Computed values

compound, case, method, remark, result
α-cristobalite SiO2(101) with 4.9 single silanols per nm², "etch step (*NH)3SiF + HF(g) + H2O(g) → (*NH)2SiF2 + *NH2 + H2O(g) (HF breaking the Si-N back bond, with H2O as the proton's relay; NH in place of three of the site's O neighbours), 1.63 nm² cell", transition-state theory on ωB97M-V//r2SCAN+rVV10, r2SCAN+rVV10 missed its lab check on barriers; a lower path may exist, log10 of the kinetic constant in s⁻¹ for the adsorbed molecule passing over the barrier at 25 °C -11.2; log10 of the kinetic constant in s⁻¹ for the adsorbed molecule passing over the barrier at 250 °C -1.5; log10 of the kinetic constant in s⁻¹ for the adsorbed molecule passing over the barrier at 600 °C 3.5
"Cl-covered Si₀.₅Ge₀.₅(100) surface (2×1, 1 Cl on each dimer atom)", "etch step (*Si)GeCl3 → *SiCl + GeCl2(g) (GeCl2 leaving; once the site has reacted with 2 HCl), starting coordination of the Ge site: 3 Cl at 2.15, 2.16, 2.16 Å + 1 Si at 2.45 Å, scissile bonds 2.16 and 2.45 Å, A_cell = 1.22 nm²", transition-state theory on HSE06-D3(BJ)//r2SCAN+rVV10, r2SCAN+rVV10 missed its lab check on barriers; includes the strain of a crowded layer; one random arrangement of the alloy, log₁₀[k(25 °C)/s⁻¹] for the barrier-crossing step -2.4; log₁₀[k(250 °C)/s⁻¹] for the barrier-crossing step 4.2; log₁₀[k(600 °C)/s⁻¹] for the barrier-crossing step 7.7
Si(110) surface with H termination, "reaction GeH2(g) + H* → GeH3* (insertion in a surface bond) at a surface Si atom, 1.25 nm² simulation cell", transition-state theory on ωB97M-V//r2SCAN+rVV10, not checked against measurements, "log10[k(800 °C)/s⁻¹], starting from the adsorbed state 11.6; log10[k(1000 °C)/s⁻¹], starting from the adsorbed state 11.8"